DFT results

Crystal	Symmetry	System	Method	Remark	Result
Fe2O3H3Cl(11-1) surface	C2/m, no. 12	terminated by O2H2 over 2 Fe, from the bulk band edges	r2SCAN+U	-	ionization potential (IP) 4.89 eV
Ba3GaSb3	Pnma	(010) surface, ending in 2 Ba over 2 Sb	r2SCAN+rVV10	-	Δz of surface Ba (positive away from the slab center) -0.09 Å
LuMoO4Br	P-1	(001) surface, ending in O over Br and Mo	DFT-r2SCAN	-	surface energy 0.46 J/m²
ordered Mg0.5Hg0.5S(10-1) surface	Cm, no. 8	terminated by S over MgHgS and, on the other side, terminated by MgHgS2 over MgHgS	DFT-r2SCAN	-	mean surface excess energy per unit area 0.39 J/m²; energy of occupied surface states above the valence band maximum 0.27 eV; tensile surface stress averaged over both faces and all in-plane directions 0.0 N/m
SiSeS	Cmmm, no. 65	N incorporated on the Se sublattice (NSe)	r2SCAN+rVV10 with HSE06 band edges	further charges may be stable	luminescence band width at room temperature for capture of an electron by the defect with charge 0 0.39 eV
Ga2TeSe2	I41md	interstitial Te	r2SCAN+rVV10 with HSE06 band edges	further charges may be stable	luminescence band width at room temperature for capture of an electron by the defect with charge +2 0.47 eV
Al5CuS8(210) surface	F-43m, no. 216	terminated by S over Al2S2 (out of Al2S3) and Cu and, on the other side, terminated by S (out of Al2S4) over Al	DFT-r2SCAN	-	mean surface excess energy per unit area 0.69 J/m²; tensile surface stress averaged over both faces and all in-plane directions 0.5 N/m
xenotime-type ScAsO4(100) surface	-	terminated by O over ScAsO2, from the bulk band edges	DFT-HSE06	-	EA 3.25 eV
BaxSr1−xMoO4 (x = 0.25)	I41/a, no. 88	statistically disordered mixed crystal	DFT-HSE06	-	band gap from the valence band maximum to the conduction band edge near k = (0.38, 0.36, 1) 5.54 eV
CuAgF3	P-1, no. 2	-	DFT-r2SCAN	-	hull distance 0.0 meV atom⁻¹; E_coh 3.46 eV/atom; density 6.11 g/cc
AlAs	-	O migration by the interstitial mechanism, zinc-blende, charge 0	DFT-r2SCAN	The program warned of excitonic_instability at the lowest form or on the highest hop, so an electronic state may not be the lowest	migration energy barrier for 3D percolation 1.38 eV
TeSe5	C2	Te vacancy	DD-RSH-CAM	From another starting structure this defect rearranged the whole cell, so a lower form exists, its energies are upper limits, and its levels may be wrong	(+2/+1) thermodynamic transition level above the valence band edge 0.12 eV; (+2/+1) thermodynamic transition level below the conduction band edge 1.23 eV; (+1/0) thermodynamic transition level above the valence band edge 0.44 eV; (+1/0) thermodynamic transition level below the conduction band edge 0.91 eV; (0/−1) thermodynamic transition level above the valence band edge 0.45 eV; (0/−1) thermodynamic transition level below the conduction band edge 0.89 eV
Hg2P2Se6	C2/c, no. 15	Br incorporated on the Se sublattice (BrSe), site (0.21, 0.11, 0.16), multiplicity 8, Wyckoff letter f	r2SCAN+rVV10 with HSE06 band edges	-	ZPL position for hole capture by a center of charge -1 0.96 eV; structural relaxation energy after a defect of charge -1 captures a hole 0.54 eV; mean phonon energy of the q → q + 1 hole-capture transition with q = -1 13 meV; S (Huang–Rhys, lower bound) for h⁺ capture at q = -1 40.6; classical activation barrier to radiationless hole capture at a centre of charge -1 0.08 eV; luminescence peak if a centre of charge -1 captures a hole radiatively 0.42 eV
Si3N4	P63/m, no. 176	interstitial In (In_i) diffusion, β-phase, 1+ charge state	DFT-HSE06	-	energy barrier for migration along [0 0 1] 0.05 eV
Gd2Sn0.5Ru1.5O7	Fd-3m, no. 227	statistically disordered mixed crystal	DFT-HSE06	-	calculated electronic band gap 1.88 eV
Nd2TeS2	P-3m1	(10-10) surface, ending in half a plane of Te over NdS, from the bulk band edges	r2SCAN+rVV10	4f levels left out	EA 3.75 eV
ThOSe	P4/nmm	N on Se's site	r2SCAN with HSE06 band edges	-	ZPL of the conduction-band-to-defect transition (initial charge state 0) 1.19 eV; reorganisation energy λ for electron capture by a centre of charge 0 0.71 eV; average vibrational quantum for electron capture by a centre of charge 0 35 meV; Huang–Rhys factor (lower bound) for electron capture in the 0 charge state 20.2; classical barrier for electron capture by multiphonon emission at a center of charge 0 0.08 eV; PL band maximum ħω_max for radiative capture of a CBM electron in charge state 0 0.48 eV
Ca2Pt3O8	R-3m	Y on Ca's site	r2SCAN with HSE06 band edges	further charges may be stable	PL FWHM (300 K, hole capture, initial charge 0) 0.58 eV
bixbyite In2O3	Ia-3, no. 206	vacancy–H complex (V_In–H_i)	DFT-HSE06	shallow levels aren't counted	lowest stable charge state -2 e
C4H6Mn2O6(010) surface	P21/c, no. 14	terminated by H2O over O	r2SCAN+U+rVV10	-	Δz of surface O (positive away from the slab center) 0.02 Å
C6H12Cl2GeSe2(110) surface	Cmc21, no. 36	terminated by H over Ge, from the bulk band edges	r2SCAN+rVV10	-	ionization potential (IP) 4.84 eV
SnAu2SrSe4	I222, no. 23	Al incorporated on the Sn sublattice (AlSn), in the growth environment that most promotes this defect	r2SCAN+rVV10 with HSE06 band edges	-	defect formation enthalpy with the Fermi energy at midgap -0.22 eV
GaHg2CuS4	I-4, no. 82	F incorporated on the S sublattice (FS)	DFT-HSE06	-	(+1/0) thermodynamic transition level above the valence band edge 0.98 eV; (+1/0) thermodynamic transition level below the conduction band edge 0.00 eV
SnCdCu2Te2S2(001) surface	Fmm2, no. 42	terminated by a half-occupied layer of Cu over 2 S	r2SCAN+rVV10	-	vacuum work function 5.12 eV